Simulation summary

Formula  Case  Functional  Remark  Result
F diffusion along the Σ5 (001) twist grain boundary in fcc Ir  -  PBEsol  the same calculation in r2SCAN missed its lab check  Q ∥ [310] (incl. any defect formation) 2.31 eV; Q ∥ [-130] (incl. any defect formation) 2.32 eV; activation energy difference relative to bulk diffusion, along the easiest direction -0.96 eV; effective boundary activation energy with segregation, Q_gb + E_seg, minus the bulk activation energy (lowest-Q direction) -2.45 eV
H diffusion along the Σ11 (332)[1-10] symmetric tilt grain boundary in bcc Mo  -  RPBE  the same calculation in r2SCAN missed its lab check  Q ∥ [1-10] (incl. any defect formation) 0.71 eV; Q ∥ [11-3] (incl. any defect formation) 0.24 eV; activation energy difference relative to bulk diffusion, along the easiest direction 0.09 eV; effective boundary activation energy with segregation, Q_gb + E_seg, minus the bulk activation energy (lowest-Q direction) -0.68 eV
Zr grain-boundary diffusion in the Σ = 11 (113)[1-10] symmetric tilt GB of FCC Al  -  PBEsol  the same calculation in r2SCAN missed its lab check  Q ∥ [1-10] (incl. any defect formation) 1.55 eV; Q ∥ [33-2] (incl. any defect formation) 2.08 eV; activation energy difference relative to bulk diffusion, along the easiest direction -0.40 eV; effective boundary activation energy with segregation, Q_gb + E_seg, minus the bulk activation energy (lowest-Q direction) -0.74 eV
volume diffusion of gallium in copper  -  r2SCAN  this method missed its lab check  total activation energy for diffusion 1.87 eV
diffusion of Zn along the (11-22)[1-100] symmetric tilt GB in hcp Ru  -  r2SCAN  this method missed its lab check  Q ∥ [1-100] (incl. any defect formation) 4.02 eV; Q ∥ [11-2-3] (incl. any defect formation) 3.53 eV; activation energy difference relative to bulk diffusion, along the easiest direction -1.18 eV; effective boundary activation energy with segregation, Q_gb + E_seg, minus the bulk activation energy (lowest-Q direction) -1.53 eV
O diffusion along the coincident-site Ru(0001)/TiN(111) heterointerface (N-terminated TiN)  matched at 16:13 surface cells, rotated by 13.9°, TiN strained by 0.3% and 0.3%  PBEsol  the same calculation in r2SCAN missed its lab check; an idealized interface; some host atoms leave their sites in the lowest form  Q ∥ [2-1-10] (incl. any defect formation) 2.77 eV; Q ∥ [01-10] (incl. any defect formation) 2.77 eV; activation energy difference relative to bulk diffusion, along the easiest direction 1.74 eV; effective boundary activation energy with segregation, Q_gb + E_seg, minus the bulk activation energy (lowest-Q direction) -0.22 eV
volume diffusion of iridium in rhodium  -  r2SCAN  this method missed its lab check  total activation energy for diffusion 4.07 eV
Mg migration along the coincidence-lattice interface of Cu(111) with Si-terminated 3C-SiC(111)  matched at 13:9 surface cells, rotated by 13.9°, SiC strained by -1.4% and -1.4%  PBEsol  the same calculation in r2SCAN missed its lab check; an idealized interface  Q ∥ [-101] (incl. any defect formation) 1.89 eV; Q ∥ [1-21] (incl. any defect formation) 1.89 eV; activation energy difference relative to bulk diffusion, along the easiest direction 0.01 eV; effective boundary activation energy with segregation, Q_gb + E_seg, minus the bulk activation energy (lowest-Q direction) -0.20 eV